Simulation summary

LAK on r2SCAN geometries gives an In atom (neighbours O at 2.08, 2.14, 2.19, 2.22, 2.22 and 2.23 Å; nearest metal In at 3.15 Å; 2.58 Å from the defect) at interstitial H (charge +1; as a hydroxyl; nearest metals In at 2.6 Å, In at 2.6 Å, In at 2.6 Å, In at 2.8 Å and In at 3.2 Å) in indium gallium oxide (amorphous, 3 In per 1 Ga) (remark: such values missed their lab check, which had only other elements; a learned potential made the glass; includes a lasting rearrangement of the glass) a ¹¹⁵In quadrupolar coupling constant C_Q of -116 MHz and a quadrupolar asymmetry of 0.87.

LAK on r2SCAN geometries gives an In atom (bonded to 5 O; 2.63 Å from the defect) at an O vacancy (charge +2; the missing O was bonded to 2 In and 1 Ga; nearest metals Ga at 2.0 Å, In at 2.2 Å, In at 2.6 Å, In at 3.0 Å and Ga at 3.4 Å) in indium gallium oxide (amorphous, 2 In per 1 Ga) (remark: such values missed their lab check, which had only other elements; a learned potential made the glass; the sign means little, as η is near 1) a ¹¹⁵In quadrupolar coupling constant C_Q of -368 MHz.